## N on O's site near the interface of amorphous Al2O3 on β-Ga2O3(-201), 3.3 Å into the β-Ga2O3 from interface 1
HISS results
remark: one site in one model; a metastable level in HSE06; includes a wider rearrangement of the stack; an unsure charge correction; the same calculation in HSE06 missed its lab check
ε(+5/+4) − E_VBM(β-Ga2O3): 1.65 eV

## an O vacancy with added F near the interface of amorphous SiO2 on β-Ga2O3(-201), 1.0 Å into the β-Ga2O3 from interface 1
TASK results
remark: one site in one model; the same calculation in HSE06 missed its lab check
ε(+1/0) − E_VBM(β-Ga2O3): 3.49 eV
ε(0/-1) − E_VBM(β-Ga2O3): 4.18 eV